{"formula": "orthorhombic beryllium silicon nitride", "sg": "Pna2₁", "xc": "GW (G0W0@r²SCAN)", "calculated VBM–CBM gap [eV]": 7.41}
{"formula": "rhombohedral TlBi₂InO₆", "sg": "R3", "xc": "r²SCAN", "calculated VBM–CBM gap [eV]": 2.52}
{"formula": "orthorhombic VRhIr₂", "sg": "Ama2", "xc": "r²SCAN", "calculated VBM–CBM gap [eV]": 0.00}
{"formula": "tetragonal MgInGaSe₄", "sg": "I-4", "xc": "GW (G0W0@r²SCAN)", "calculated VBM–CBM gap [eV]": 3.18}
{"formula": "triclinic magnesium disulfate (MgS₂O₇)", "sg": "P-1", "xc": "GW (G0W0@r²SCAN)", "calculated VBM–CBM gap [eV]": 10.11}
{"formula": "trigonal K₂NpBr₆", "sg": "P-31m", "xc": "HSE06", "calculated VBM–CBM gap [eV]": 3.08}
{"formula": "monoclinic NaUCl₄", "sg": "C2/m", "xc": "HSE06", "calculated VBM–CBM gap [eV]": 2.18}
{"formula": "monoclinic C₆H₁₆CdN₂O₁₁", "sg": "C2/c", "xc": "HSE06", "calculated VBM–CBM gap [eV]": 5.30}